{"formula": "MgHg3S4", "sg": "I-42m", "xc": "PBEsol", "V/N [A^3/atom]": 25}
{"formula": "dititanium nitride (Ti2N)", "sg": "R-3m", "xc": "r²SCAN", "in-plane ρλ product [10⁻¹⁶ Ω m²]": 10.49, "ρλ figure of merit for c-axis transport [10⁻¹⁶ Ω m²]": 7.056}
{"formula": "LaPdZnGe2", "sg": "I-4m2", "case": "+2% biaxial strain in the (110) plane", "xc": "PET-MAD-S 1.6 (machine-learned potential)", "remark": "without LO-TO splitting", "highest Γ-point phonon frequency [cm^-1]": 198}
{"formula": "In3As2S", "sg": "P-3m1", "xc": "SevenNet-l3i5 (machine-learned potential)", "V/N [A^3/atom]": 23}
{"formula": "GeF4", "sg": "I-43m", "xc": "PBEsol+D3", "remark": "without LO-TO splitting", "highest Γ-point phonon frequency [cm^-1]": 765}
{"formula": "Sc2CSb", "sg": "P6_3/mmc", "xc": "CHGNet 0.3.0 (machine-learned potential)", "frequency of the lowest Γ-point optical mode (negative values denote imaginary frequencies) [cm^-1]": 21.12}
{"formula": "HfZr2S4Se2", "sg": "P-3m1", "xc": "r²SCAN+D3(BJ)", "lattice parameter along the a axis [Å]": 3.694, "unit cell dimension c [Å]": 17.91, "calculated density [g cm⁻³]": 5.078, "average nearest-neighbor distance [Å]": 2.583}
{"formula": "InGaTe2", "sg": "I4/mcm", "case": "-0.5% uniaxial strain along [100]", "xc": "PBEsol", "V/N [A^3/atom]": 28}